DFT results

Compound & Symmetry & Case & Functional & Remark & Result \\
\hline
monoclinic La2Ni & C2/m & - & r2SCAN & doubtful: it relaxed to a cell whose proportions differ from the given one's by over 8% & calculated band gap 0.00 eV \\
triclinic Ba2HgAsSb & P-1 & neutral arsenic vacancy, 30-atom cell, from the pure elements & r²SCAN+D3(BJ) & - & formation energy 1.86 eV \\
orthorhombic TiHf2NbO8 & Cmm2 & neutral hafnium vacancy (site 1 of 2), 24-atom cell & HSE06 & - & density of states within about 0.4 eV of the Fermi level 0.026 states/eV per atom; spin polarisation near the Fermi level -73.52 %; net spin moment of the cell 2 μB; largest spin moment on one atom 0.847 μB \\
tetragonal CaRh2GaSi & I4mm & zinc incorporated on the silicon sublattice, 1 in 5 & BLYP & doubtful: it includes the strain energy of another functional's geometry & substitution energy 1.05 eV \\
orthorhombic BaHfS3 & Cmmm & - & HSE06 & - & calculated widest gap near the Fermi level 1.634 eV; calculated gap between filled and empty levels 1.634 eV \\
tetragonal BaHfN2 & P4/nmm & silicon incorporated on the nitrogen sublattice (6-fold site), 1 in 16 & r²SCAN+D3(BJ) & - & net spin moment of the cell 1 μB; largest spin moment on one atom 0.331 μB \\
SrCo2GeP & I4mm & Pb substituting for Ge, 1 in 5 & PET-OMat-S (machine-learned potential) & - & substitution energy 1.41 eV \\
(010) orthorhombic Cs2TlAs surface & Amm2 & 5.6 Å film & HSE06 & - & electron affinity 0.91 eV \\
monoclinic TiSnSSe3 & Pm & - & MACE-MPA-0 (machine-learned potential) & doubtful: it includes the strain energy of another functional's geometry & formation energy -0.72 eV/atom \\
cubic NaTiIrSn & F-43m & - & HSE06 & - & lattice constant a 6.422 Å; density 9.574 g/cm³; mean distance to the nearest neighbour 2.781 Å; mean distance from Na to its 8 nearest neighbours 2.781 Å \\
monoclinic Sr3V2AsO7 & Cm & far pair & vdW-DF-cx & doubtful: it includes the strain energy of another functional's geometry & interaction energy of the pair (negative for attraction) 0.149 eV \\
ZnMoO4 & - & cadmium incorporated on the zinc sublattice in a sheet, 1 in 6 & r2SCAN & doubtful & ionization potential 7.83 eV \\
(110) tetragonal Co4ZnGa3 surface & P4/mmm & 4.0 Å film & HISS & doubtful & work function 4.52 eV \\
triclinic Y2PbTe4 & P-1 & neutral hydrogen at an interstitial site, 35-atom cell & r2SCAN & - & calculated widest gap near the Fermi level 0.950 eV; calculated gap between filled and empty levels 0.000 eV \\
NaAlH4 & I41/a & (101) surface, 13.5 Å film & HISS & - & electron affinity 0.81 eV \\
CaFeTaO5 & C2/c & neutral Fe-on-Ca antisite, 32-atom cell & r2SCAN & - & onset of strong absorption (10 per μm) 3.173 eV; reflectance at 589 nm 16.05 %; refractive index at 589 nm 2.337; extinction coefficient at 589 nm 0.023; refractive index at 193 nm 1.865; extinction coefficient at 193 nm 1.142 \\
MgIn9Ga2 & P4/mmm & - & LDA & - & density of states within about 0.4 eV of the Fermi level 0.425 states/eV per atom \\
InAlB2P4 & Pmm2 & Mg substituting for In, 1 in 4 & r2SCAN & - & lattice constant a 3.472 Å; lattice constant b 7.048 Å; lattice constant c 5.439 Å; mean distance from the doped site to its 4 nearest neighbours 2.431 Å; change in volume per atom -1.219 % \\
rhombohedral Hf2Al2Si2C5 & R3m & cadmium incorporated on the aluminum sublattice (3-fold site), 1 in 8 & r2SCAN & doubtful & substitution energy 4.15 eV \\
titanite-type CaGe2O5 & C2/c & - & WC & - & calculated widest gap near the Fermi level 2.758 eV; calculated gap between filled and empty levels 2.758 eV \\
In2GaAl3Sb6 & Pm & - & HLE17 & - & calculated widest gap near the Fermi level 0.427 eV; calculated gap between filled and empty levels 0.427 eV \\
cubic V6AlSn & Pm-3 & indium incorporated on the aluminum sublattice, 1 in 4 & WC & doubtful: it includes the strain energy of another functional's geometry & substitution energy 1.01 eV \\
tetragonal HgMoNi2 & P4/mmm & - & r2SCAN & - & volume 14.1 Å³/atom \\
(100) orthorhombic Ga2AlN2As surface & Imm2 & 3.4 Å film & PBEsol & - & electron affinity 3.78 eV \\